{"formula": "a Si vacancy near the interface of SiO2 on 4H-SiC(11-20)", "case": "5.3 Å into the 4H-SiC from interface 1, at a site bonded to 4 C", "xc": "HISS", "remark": "one site in one model; one charge is only metastable; the same calculation in HSE06 missed its lab check", "transition level above valence band of 4H-SiC (-3/-4) [eV]": 3.77}